At the r2SCAN ΔSCF on r2SCAN+rVV10 geometries level, a Hf atom (in Br2HHfO; bonded to O and 2 Br, and to 3 O of the surface) of the adsorbed product of the step O-HfBr3* + H2O → O-HfBr2(OH)* + HBr (earlier: HfBr4 binds at O-H and loses Br as HBr) on hydroxylated monoclinic HfO2(-111), with 2.3 terminal OH and 2.3 bridging OH per nm² (coverage 0.76 per nm²) (remark: its lab check passed, but had no case like this; its calibration, in a metal, may not carry over; the product may have lower forms; less sure for a transition metal in a compound) shows a Hf 4f7/2 core-level binding energy (CLBE, from the surface's pre-adsorption vacuum level, aligned to one measured peak) of 21.80 eV.
At the PBEsol ΔSCF on r2SCAN+rVV10 geometries level, a Hf atom (in C8H20HfN2; bonded to 2 N, and to 2 O of the surface) of the adsorbed product of the step O-H* + O-Hf(NEt2)3* → (O)2Hf(NEt2)2* + HNEt2 (earlier: Hf(NEt2)4 binds at O-H and loses NEt2 as HNEt2) on a-SiO$_2$ with OH coverage of 4.1 nm⁻² (adsorbed at a surface density of 0.69 × 10¹⁴ per cm²) (remark: its lab check passed, but had no case like this; one small patch, and a learned potential made the glass; the surface is metastable, as it has a lower form; its calibration, in a metal, may not carry over; the product may have lower forms; less sure for a transition metal in a compound) shows a Hf 4f7/2 core-level binding energy (CLBE, from the surface's pre-adsorption vacuum level, aligned to one measured peak) of 20.71 eV.
According to PBEsol ΔSCF on r2SCAN+rVV10 geometries, a Hf atom (bonded to 4 O, and to N of the surface) of intact adsorbed Hf(OEt)4 on Si$_3$N$_4$(0001) (β phase, NH$_2$: 6.0 nm⁻², NH: 6.0 nm⁻²) (adsorbed at a surface density of 0.67 × 10¹⁴ per cm²) (remark: its lab check passed, but had no case like this; its calibration, in a metal, may not carry over; less sure for a transition metal in a compound) has a Hf 4f7/2 core-level binding energy (CLBE, from the surface's pre-adsorption vacuum level, aligned to one measured peak) of 19.76 eV.
According to r2SCAN ΔSCF on r2SCAN+rVV10 geometries, a Hf atom (in C12H30HfN3; bonded to 3 N, and to Si of the surface) of the adsorbed product of the step Si-H* + Hf(NEt2)4 → Si-Hf(NEt2)3* + HNEt2 on dimerized Si(100) (2×1) with a monolayer of H, one on each dimer atom (adsorbed at a surface density of 0.85 × 10¹⁴ per cm²) (remark: its lab check passed, but had no case like this; its calibration, in a metal, may not carry over; the product may have lower forms; less sure for a transition metal in a compound) has a Hf 4f7/2 core-level binding energy (CLBE, from the surface's pre-adsorption vacuum level, aligned to one measured peak) of 20.08 eV.